β-Si3N4, point defect B_Si, charge 0, spin 1/2, about Cs symmetry, nucleus: N with 3 Si at 1.74 to 1.75 Å, 2.81 Å from the atom with the most spin, mean of 2 alike by HSE06 → ¹⁴N isotropic hyperfine coupling constant 5.79 MHz, dipolar hyperfine coupling T of ¹⁴N (A∥ = A_iso + 2T) 4.88 MHz, ¹⁴N quadrupole coupling constant e²qQ/h -1.52 MHz, EFG asymmetry (Vxx − Vyy)/Vzz 0.08, atomic spin population (Voronoi partitioning) 0.084 electrons, spin-up minus spin-down s occupation in the atom's PAW sphere 0.003 electrons
one H2 molecule on free-standing monolayer h-BN with a four-atom hole (one N and its three neighbours) whose 6 rim atoms are replaced by O, in its physisorption well by r2SCAN+rVV10 → center-of-mass height h_COM measured from the sheet midplane 2.08 Å, COM-to-defect-center distance projected onto the sheet plane 0.06 Å, acute angle between the molecule's axis and the sheet's normal 8 degrees, net charge of the molecule from Bader analysis 0.00 e, minimum distance between H of the molecule and O of the sheet 3.00 Å, minimum distance between H of the molecule and B of the sheet 3.33 Å
cubic AlRu [Pm-3m, no. 221], (210)-oriented surface, vicinal of (110), no reconstruction, lowest-energy step termination at mid-range μ in PBEsol, lowest CN = 8 (Al), Al step excess of +0.5 atoms per period over bulk and terrace contributions by RPBE on rescaled PBEsol geometries (remark: not checked against measurements) → workfunction 4.16 eV
appearance of F⁺ from gaseous CF3Br under electron impact (co-products: CF2Br + 2 e⁻) by PBE0-D3(BJ)//ωB97X-D3(BJ) → thermodynamic threshold energy at 0 K 22.48 eV
amorphous In-Ga-Zn oxide (In:Ga:Zn = 2:1:3), O atom (bonded to 1 In, 1 Ga and 2 Zn; 3.43 Å from the defect) at interstitial H (charge -1; as a hydroxyl; nearest metals In at 2.5 Å, Zn at 2.7 Å, In at 2.8 Å, In at 2.8 Å and In at 3.1 Å) by r2SCAN (remark: such values missed their lab check; a learned potential made the glass; it may ionize in a larger cell; metals trap two of the electrons, and in HSE06 such forms are almost never as stable as charge +1; includes a lasting rearrangement of the glass) → ¹⁷O C_Q -2.55 MHz, electric-field-gradient (EFG) asymmetry η 0.65
clean Ru(0001) surface versus an a-SiO2 surface with 4.1 OH groups per nm², initial uptake of triethylaluminium after the inhibitor (dimethylamino)trimethylsilane (100 Pa; a layer with a one-molecule gap in each cell wherever it stays), partial pressure of the precursor: 10 Pa by transition-state theory on r2SCAN+rVV10 (no better than guessing on published processes) (remark: this method missed its lab check on sticking probabilities; first steps on ideal surfaces, not a film's selectivity; one patch of a glass that a learned potential made; the slab has a lower form; this approach missed its lab check on selectivity; uptake on Ru(0001) may be too high; uptake on SiO2 may be too high) → log10(R_Ru(0001)/R_SiO2) for uptake at 150 °C 1.7, log10(R_Ru(0001)/R_SiO2) for uptake at 250 °C 2.6
amorphous Al2O3/amorphous InGaZnO4 heterostructure, O atom (bonded to 2 Al at 1.70 to 1.77 Å with an angle of 133°; 2.2 Å from the defect's centre; 2.2 Å into the amorphous Al2O3 from the interface) at an O vacancy (charge 0; 0.4 Å into the amorphous Al2O3 from the interface) in a stack by PBEsol ΔSCF on HSE06 geometries (remark: atoms' shifts narrowly missed their lab check; one small model of the interface; includes a wider rearrangement of the stack) → final-state contribution to the O 1s core-level shift relative to the same atom without the defect -0.33 eV
rhombohedral GaInZnO4 [R3m, no. 160], vacancy on the O sublattice, ordered structure, O site coordinated by 1 Ga and 3 Zn, neutral charge state, defect concentration 1×10²⁰ cm⁻³, directionally averaged by PBEsol (partly with r2SCAN force constants) + T-matrix and Boltzmann transport (remark: the same calculation in r2SCAN missed its lab check; the real, disordered material conducts heat much less well; a lower structure may have been missed; this charge state may not be the stable one) → phonon thermal conductivity at room temperature with mean free paths limited to 20 nm by boundary scattering 4.51 W/(m·K), phonon thermal conductivity at room temperature with mean free paths limited to 100 nm by boundary scattering 7.13 W/(m·K), phonon thermal conductivity at room temperature with mean free paths limited to 1000 nm by boundary scattering 11.5 W/(m·K)
bilayer of MoSSe (S-Mo-Se from the bottom) on WSe2 midway between AbA BaB and AbA CbC stacking, stacking order: bottom → top, anions: uppercase, in-plane lattices: strained to match by HSE06-D3(BJ) on r2SCAN+rVV10 geometries (remark: not checked against measurements) → Δφ (electrostatic potential in vacuum, above minus below) 697.3 mV
bare Ge(111), with adatoms and rest atoms (2×2), surface Ge atom (bonded to 3 Ge; 0.7 Å below the surface's top heavy atom; one of 3 alike) by r2SCAN+rVV10 (remark: the real surface's full reconstruction is left out) → bond length d(Ge-Ge) 2.48 Å
one oxygen atom introduced into the amorphous Ta50N32O18 structure, before zero-point correction, for one supercell, atom in its lowest-energy position 2.04 Å, 2.14 Å, 2.15 Å and 2.28 Å from four nearby Ta atoms by r2SCAN (remark: not checked against measurements; a learned potential made the glass) → solution energy per atom at the most stable site relative to triplet O2 gas -4.44 eV
amorphous In-Ga-Zn oxide (In:Ga:Zn = 1:3:6), O atom (bonded to 2 Ga and 1 Zn; 3.29 Å from the defect) at interstitial H (charge +1; as a hydroxyl; nearest metals Ga at 2.4 Å, Zn at 2.6 Å, Zn at 2.7 Å, Zn at 2.8 Å and Ga at 3.2 Å) by LAK on r2SCAN geometries (remark: such values missed their lab check; a learned potential made the glass) → ¹⁷O C_Q 4.59 MHz
thermal ALD of Ru on Ru(10-15) from Ru(tmm)(CO)3, then O2, doses: 10 Pa for 2 s then 100 Pa for 10 s, with 5 s purges, tmm: trimethylenemethane by a mean-field microkinetic model on RPBE//rev-vdW-DF2 (worse than guessing on published processes) (remark: this model missed its lab check; every site acts as a step edge in the model; the precursor already loosens a ligand as it lands; the model has no sink for the precursor's carbon, so any that stays limits growth; saturation is unsure, as dense layers rebuild the surface; no growth of Ru, with solid RuO2 favoured; that may be false, as this functional puts deposition too far uphill) → net Ru deposition per ALD cycle at 100 °C 0.00 atoms/nm²
an isolated pair of neutral Al and Mo atoms, lowest electronic state found, positive if the Mo end is positive by scalar-relativistic r2SCAN → electric dipole moment μ(r = 0.2 Å) -2.19 D, electric dipole moment μ(r = 0.25 Å) -2.78 D, electric dipole moment μ(r = 0.3 Å) -2.94 D, electric dipole moment μ(r = 0.35 Å) -2.61 D, electric dipole moment μ(r = 0.4 Å) -2.29 D, electric dipole moment μ(r = 0.45 Å) 1.20 D
tetragonal TiSrO3 [I4/mcm, no. 140], point defect F_O, charge +1, on the O site with 2 Ti at 1.96 Å and 4 Sr at 2.67 to 2.85 Å, atom: Sr with 11 O at 2.66 to 2.86 Å and 1 F at 2.67 Å, 2.7 Å from the defect by HSE06 ΔSCF on r2SCAN geometries (remark: such values missed their lab check, which had only other elements) → Sr 3d binding energy shift with respect to the pristine bulk 0.13 eV
CuAu-I ordered InGaAs2 [P-4m2], vacancy of In, net spin 2 μB at charge -1 and 1 μB at charge -2 by DD-r2SCAN (remark: such values missed their lab check) → vertical photoionization energy for electron emission from charge state -2 0.27 eV, vertical transition energy for radiative hole capture, initial charge state -2 0.38 eV
α-quartz SiO2 [P3221], Pt on Si's site by DD-RSH-CAM → shortest Pt–O bond length, q = -1 1.92 Å, off-center displacement of Pt (charge state -1) 0.15 Å, shortest Pt–O bond length, q = -2 2.00 Å, off-center displacement of Pt (charge state -2) 0.07 Å, shortest Pt–O bond length, q = -4 2.03 Å, off-center displacement of Pt (charge state -4) 1.32 Å
HfO2/SiO2 on Si(001), Si atom (bonded to 1 P at 2.27 Å and 3 Si at 2.32 to 2.35 Å; bonded to the added P; 2.0 Å into the Si from the Si/SiO2 interface at the channel's upper face) at a Si dangling bond (backed by two Si and one O) with P in place of the Si (charge 0; 0.5 Å into the Si from the Si/SiO2 interface at the channel's upper face) in a stack by PBEsol ΔSCF on HSE06 geometries (remark: atoms' shifts narrowly missed their lab check; one small model of the interface; the frozen core made Si's shifts 12% too large in test molecules) → Si 2p core-level shift relative to the mean binding energy inside defect-free Si -0.11 eV, initial-state Si 2p CLS vs. the mean line of the defect-free Si interior -0.23 eV, final-state contribution to the Si 2p core-level shift relative to the mean line inside defect-free Si 0.12 eV
monoclinic Al7GaN8 [Cm, no. 8], point defect Ti_Al, alloy with ordered site occupancy, 4b crystallographic site with 4 adjacent nitrogen atoms, 1.89 Å away on average by DD-RSH-CAM (remark: less sure for a partly filled d or f shell; this method missed its lab check) → E(1+/0) - E_VBM 3.85 eV, E_CBM - E(1+/0) 2.14 eV, E(0/1−) - E_VBM 5.41 eV, E_CBM - E(0/1−) 0.58 eV
gaseous GeH2(tBu), name: (tert-butyl)dihydridogermanium by r2SCAN-D4//ωB97X-D3(BJ) (remark: not checked against measurements) → VIE 7.86 eV, AIE 7.04 eV, vertical electron affinity EA_v 0.85 eV, adiabatic EA 1.52 eV, vertical detachment energy (VDE) of the anion 1.98 eV
CHCHCO* dissociation to CCHCO* + H* at the (0001) surface of cobalt by rev-vdW-DF2 → carbon-hydrogen distance in the activated complex (bond being broken) 1.69 Å, ν_imag of the transition state (magnitude, slab frozen) 734 cm^-1, transition-state net Bader charge of the adsorbate -1.08 e, zero-point energy correction to the forward activation energy -0.13 eV
aqueous speciation reaction [MoO2(OH)2(H2O)] + C9H7NO = [MoO2(C9H6NO)(OH)(H2O)] + H2O, ligand, in any protonation state: 8-hydroxyquinolinate by ωB97M-V/SMD//B3LYP-D4 with 12 explicit outer waters (remark: not checked against measurements, and ωB97M-V/SMD's mean absolute error on binding constants is 1.8 log units) → log K at 25 °C 9.1, ΔrG° at 25 °C -51.7 kJ mol⁻¹
amorphous HfO2 surface bearing 6.7 OH groups per nm², reaction HexSH → C6H13S* + H* (by S-H scission; HexSH = hexanethiol), 1.19 nm² periodic slab model by r2SCAN+rVV10 (remark: this method missed its lab check on barriers; one patch of a glass that a learned potential made; other bonds change too) → Ea from the adsorbed state 0.34 eV, transition-state level, with the zero of energy at the separated reactants -0.90 eV
Rh, point defect Ge_Rh by RPBE (remark: the same calculation in PBEsol missed its lab check) → V_rel 0.5 Å³, formation energy sensitivity to equibiaxial tensile strain in the (111) plane, ∂E_form/∂ε -10 meV/%, slope of defect formation energy vs. axial tensile strain, uniaxial stress in the [100] direction -3 meV/%
pair of neutral Na and Pb atoms in vacuum, lowest state found, E(AB) − E(A) − E(B) by scalar-relativistic r2SCAN (remark: not checked against measurements; lacks spin-orbit coupling, which matters here) → interaction potential at an internuclear distance of 2.6 Å -1.055 eV
trisilylamine adsorbed on Si(100)-(2×1), with one NH2 and one H on each dimer, and every NH2 on the same side of the row, molecular adsorbate, areal density 0.85 nm⁻² by r2SCAN+rVV10 (remark: not checked against measurements) → adsorption energy, defined as E(adsorbate/surface) − E(surface) − E(free adsorbate) -0.51 eV
gas-phase reaction BMe2(NMe2) → BMe2 + NMe2 by a collision-limit estimate on CCSD(T)//PBE0-D3(BJ) (remark: not checked against measurements) → upper limit of log10 k∞ (k∞ in s⁻¹) at 200 °C -37.1, upper limit of log10 k∞ (k∞ in s⁻¹) at 300 °C -27.1, upper limit of log10 k∞ (k∞ in s⁻¹) at 400 °C -20.1
diamond (C), (Ge_C + V_C) complex, total magnetic moment 1 μB for q = -1 and 0 μB for q = -2 by HSE06 → configuration coordinate displacement ΔQ for the -1/-2 transition 0.21 amu^½ Å, maximum ionic displacement between the -1 and -2 charge states 0.02 Å
hydrogenated a-SiC containing 42 atom % H (Si40C44H60 supercell), one Kr atom, saddle point at a single cell's diffusion bottleneck, whose center is 1.42 Å from the closest atom of the guest-free glass, closest contact d(Kr–H) = 2.28 Å by r2SCAN+rVV10 (remark: the glass is a bond-switching model) → guest harm. vib. freq. (highest, glass fixed) 200 cm^-1, 2nd highest harmonic vibrational wavenumber of the guest in the rigid glass 150 cm^-1
gaseous GeF4(PMe3), name: tetrafluoro(trimethylphosphine)germanium by ωB97M-V//ωB97X-D3(BJ) → contribution of phosphorus 3p atomic orbitals to the molecular orbital that loses an electron on vertical ionization 40 %, contribution of fluorine 2p atomic orbitals to the molecular orbital that loses an electron on vertical ionization 29 %, contribution of carbon 2p atomic orbitals to the molecular orbital that loses an electron on vertical ionization 9 %, contribution of hydrogen 1s atomic orbitals to the molecular orbital that loses an electron on vertical ionization 8 %, contribution of phosphorus 3s atomic orbitals to the molecular orbital that loses an electron on vertical ionization 5 %, rms radius of the hole orbital for vertical ionization 1.9 Å
adsorbed layer of atomic chlorine on MoSi2(110) (tetragonal phase, Mo/Si-terminated), periodic surface cell of 1.25 square nanometres by harmonic free energies on rev-vdW-DF2 (remark: not checked against measurements; rough, and ignores reactions) → thermodynamic equilibrium coverage (T = 200 °C, p = 10 Pa Cl2) 9.6 per nm², thermodynamic equilibrium coverage (T = 300 °C, p = 10 Pa Cl2) 9.6 per nm², thermodynamic equilibrium coverage (T = 400 °C, p = 10 Pa Cl2) 9.6 per nm²
unsupported (011) nanosheet comprising 8 cationic layers of orthorhombic Pca21-ZrO2, polar axis along c, 3 O per surface replaced by 2 F each, per 38 Å² cell by one-shot HSE06 on r2SCAN+rVV10 orbitals and geometries (remark: not checked against measurements; the k-mesh can miss a band edge) → surface ionization energy at the positive end of the polarization 8.85 eV, VBM depth below the vacuum level of the negative polar face 10.58 eV, Eea (positively polarised face) 3.67 eV, electron affinity E_vac − EC on the side with negative bound polarization charge 5.40 eV, calculated energy band gap (counting any surface states) 5.18 eV